DFT results

Task: estimate the B2GP-PLYP-D3(BJ)//ωB97X-D3(BJ) result for Au⁺ production in the gas phase through e⁻ + AuO → Au⁺ + O + 2e⁻ (remark: not checked against measurements; includes a large, rough spin-orbit shift).
Answer: thermodynamic threshold energy at 0 K 11.28 eV

Task: estimate the ωB97M-V//ωB97X-D3(BJ) result for dissociative ionization of gas-phase CuF(OH) by electron impact to give Cu(OH)⁺ + F + 2e⁻ (remark: not checked against measurements).
Answer: thermodynamic threshold energy at 0 K 13.07 eV

Task: estimate the ωB97M-V//ωB97X-D3(BJ) result for the gas-phase dissociative electron attachment e⁻ + SiMe(OH) → Si(OH) + CH3⁻ (remark: not checked against measurements).
Answer: thermodynamic threshold energy at 0 K 3.18 eV

Task: estimate the ωB97M-V//ωB97X-D3(BJ) result for the gas-phase dissociative electron attachment e⁻ + Rh(NMe2) → Rh⁻ + NMe2 (remark: not checked against measurements; an atom's spin-orbit lowering may be too small).
Answer: thermodynamic threshold energy at 0 K 1.30 eV

Q: What does PBE0-D3(BJ)//ωB97X-D3(BJ) give for Ti(NCO)$_3$⁻ formation through loss of neutral NCO in DEA to gaseous Ti(NCO)$_4$ (remark: not checked against measurements)?
A: The thermodynamic threshold energy at 0 K is 2.05 eV.

Q: What does B2GP-PLYP-D3(BJ)//ωB97X-D3(BJ) give for the gas-phase dissociative ionization e⁻ + ZnEt2(NMe3) → ZnEt2 + NMe3⁺ + 2 e⁻ (remark: not checked against measurements)?
A: The thermodynamic threshold energy at 0 K is 8.16 eV.

Q: What does ωB97M-V//ωB97X-D3(BJ) give for the gas-phase dissociative ionization e⁻ + ZrCl4(OMe2) → ZrCl3(OMe2)⁺ + Cl + 2 e⁻ (remark: not checked against measurements)?
A: The thermodynamic threshold energy at 0 K is 10.69 eV.

Task: estimate the B2GP-PLYP-D3(BJ)//ωB97X-D3(BJ) result for the gas-phase ion-pair formation e⁻ + MoO2ClBr → MoO2Br⁺ + Cl⁻ + e⁻ (remark: not checked against measurements).
Answer: thermodynamic threshold energy at 0 K 9.77 eV

Q: What does CCSD(T)//ωB97X-D3(BJ) give for the gas-phase ion-pair formation e⁻ + BH3(OMe2) → BH2(OMe2)⁺ + H⁻ + e⁻ (remark: not checked against measurements)?
A: The thermodynamic threshold energy at 0 K is 8.59 eV.

Q: What does B2GP-PLYP-D3(BJ)//ωB97X-D3(BJ) give for the gas-phase dissociative ionization e⁻ + Hf(CH2tBu)Cl3 → Hf(CH2tBu)Cl2⁺ (rearranged) + Cl + 2 e⁻ (remark: not checked against measurements)?
A: The thermodynamic threshold energy at 0 K is 11.48 eV.

Task: estimate the PBE0-D3(BJ)//ωB97X-D3(BJ) result for the gas-phase dissociative ionization e⁻ + InMe(NEtMe) → InMe + NEtMe⁺ (rearranged) + 2 e⁻ (remark: not checked against measurements).
Answer: thermodynamic threshold energy at 0 K 6.30 eV

Task: estimate the CCSD(T)//ωB97X-D3(BJ) result for the gas-phase dissociative electron attachment e⁻ + InEtCl → InEt⁻ + Cl (remark: not checked against measurements).
Answer: thermodynamic threshold energy at 0 K 2.60 eV

Task: estimate the r2SCAN-D4//ωB97X-D3(BJ) result for the gas-phase ion-pair formation e⁻ + In(CH2Ph)Cl2 → In(CH2Ph)Cl⁺ + Cl⁻ + e⁻ (remark: not checked against measurements).
Answer: thermodynamic threshold energy at 0 K 6.98 eV

Q: What does ωB97M-V//ωB97X-D3(BJ) give for the gas-phase dissociative ionization e⁻ + NbF4(NHMe) → NbF4⁺ + NHMe + 2 e⁻ (remark: not checked against measurements)?
A: The thermodynamic threshold energy at 0 K is 11.49 eV.

Q: What does ωB97M-V//ωB97X-D3(BJ) give for the gas-phase ion-pair formation e⁻ + ZnCl2(OMe2) → ZnCl(OMe2)⁺ + Cl⁻ + e⁻ (remark: not checked against measurements)?
A: The thermodynamic threshold energy at 0 K is 7.35 eV.

Q: What does B2GP-PLYP-D3(BJ)//ωB97X-D3(BJ) give for the gas-phase ion-pair formation e⁻ + MoCl4(OMe) → MoCl4⁻ + OCH3⁺ (rearranged) + e⁻ (remark: not checked against measurements)?
A: The thermodynamic threshold energy at 0 K is 6.99 eV.

Q: What does PBE0-D3(BJ)//ωB97X-D3(BJ) give for the gas-phase dissociative ionization e⁻ + MoO(OMe) → MoO⁺ + OCH3 + 2 e⁻ (remark: not checked against measurements; a ground state's spin is unsure)?
A: The thermodynamic threshold energy at 0 K is 11.96 eV.

Task: estimate the B2GP-PLYP-D3(BJ)//ωB97X-D3(BJ) result for the gas-phase dissociative electron attachment e⁻ + Si(NHtBu)2 → Si(NHtBu)⁻ + NHtBu (remark: not checked against measurements; a ground state's spin is unsure).
Answer: thermodynamic threshold energy at 0 K 3.95 eV

Q: What does CCSD(T)//ωB97X-D3(BJ) give for the reaction Ni(NH$_2$)$_2$(g) + e⁻ → Ni(NH$_2$)(g) + NH$_2$⁻(g) (remark: not checked against measurements; spin-contaminated)?
A: The thermodynamic threshold energy at 0 K is 2.65 eV.

Q: What does r2SCAN-D4//ωB97X-D3(BJ) give for the gas-phase ion-pair formation e⁻ + Ir(EtCp)(C2H4) → Ir(EtCp)⁻ + C2H4⁺ + e⁻ (remark: not checked against measurements)?
A: The thermodynamic threshold energy at 0 K is 12.05 eV.

Q: What does CCSD(T)//ωB97X-D3(BJ) give for H⁻ production by DEA to gas-phase InH(OH$_2$) with In(OH$_2$) as the neutral fragment (remark: not checked against measurements)?
A: The thermodynamic threshold energy at 0 K is 1.88 eV.

Q: What does B2GP-PLYP-D3(BJ)//ωB97X-D3(BJ) give for the gas-phase dissociative electron attachment e⁻ + CH3CF3 → CF3⁻ + CH3 (parent molecule: 1,1,1-trifluoroethane) (remark: not checked against measurements)?
A: The thermodynamic threshold energy at 0 K is 2.60 eV.

Task: estimate the ωB97M-V//ωB97X-D3(BJ) result for the gas-phase dissociative ionization e⁻ + IrCp(CO)(NMe3) → IrCp(CO) + NMe3⁺ + 2 e⁻ (remark: not checked against measurements; a ground state's spin is unsure).
Answer: thermodynamic threshold energy at 0 K 9.47 eV

Q: What does PBE0-D3(BJ)//ωB97X-D3(BJ) give for the gas-phase ion-pair formation e⁻ + SiMe2(SiMe3) → SiMe(SiMe3)⁺ + CH3⁻ + e⁻ (remark: not checked against measurements)?
A: The thermodynamic threshold energy at 0 K is 9.96 eV.

Task: estimate the ωB97M-V//ωB97X-D3(BJ) result for the appearance of F⁺ from gaseous COF$_2$ under electron impact (co-products: FCO + 2 e⁻) (remark: not checked against measurements).
Answer: thermodynamic threshold energy at 0 K 22.68 eV

Task: estimate the PBE0-D3(BJ)//ωB97X-D3(BJ) result for the gas-phase dissociative electron attachment e⁻ + GeMe(OH)2 → Ge(OH)2 + CH3⁻ (remark: not checked against measurements).
Answer: thermodynamic threshold energy at 0 K 1.14 eV

Task: estimate the r2SCAN-D4//ωB97X-D3(BJ) result for the gas-phase dissociative electron attachment e⁻ + Rh(dmae)2 → Rh(dmae)⁻ + dmae (dmae: 2-dimethylaminoethoxo) (remark: not checked against measurements; a ground state's spin is unsure).
Answer: thermodynamic threshold energy at 0 K 4.21 eV

Q: What does PBE0-D3(BJ)//ωB97X-D3(BJ) give for dissociative ionization of gas-phase HfOF by electron impact to give HfO⁺ + F + 2e⁻ (remark: not checked against measurements)?
A: The thermodynamic threshold energy at 0 K is 13.62 eV.

Q: What does ωB97M-V//ωB97X-D3(BJ) give for the gas-phase dissociative electron attachment e⁻ + Ni(C2Me2)(CO)3 → Ni(CO)3⁻ + MeC≡CMe (C2Me2: 2-butyne) (remark: not checked against measurements)?
A: The thermodynamic threshold energy at 0 K is -0.36 eV.

Task: estimate the B2GP-PLYP-D3(BJ)//ωB97X-D3(BJ) result for the gas-phase ion-pair formation e⁻ + 1,3-C4H6 → CH2CHCCH2⁺ + H⁻ + e⁻ (parent molecule: 1,3-butadiene) (remark: not checked against measurements).
Answer: thermodynamic threshold energy at 0 K 11.12 eV

Q: What does ωB97M-V//ωB97X-D3(BJ) give for the appearance of Br⁺ from gaseous ZnHBr under electron impact (co-products: ZnH + 2 e⁻) (remark: not checked against measurements)?
A: The thermodynamic threshold energy at 0 K is 15.72 eV.

Q: What does PBE0-D3(BJ)//ωB97X-D3(BJ) give for the CO⁺ + MnBr(CO) + 2e⁻ fragmentation channel of gas-phase MnBr(CO)$_2$ under electron impact (remark: not checked against measurements)?
A: The thermodynamic threshold energy at 0 K is 14.72 eV.